{"formula": "Ta-doped Mo(110)/bilayer graphene coincidence interface", "case": "substituting for Mo 1.1 Å from the interface plane, one solute atom per 1.12 nm², matched at 16:22 surface cells, rotated by 6.2°, graphene strained by -0.1% and -2.6%", "xc": "r2SCAN+rVV10", "remark": "not checked against measurements; an idealized interface, with no sites tried inside the graphene", "segregation energy from a substitutional site in bulk Mo (negative if bound) [eV]": -0.07}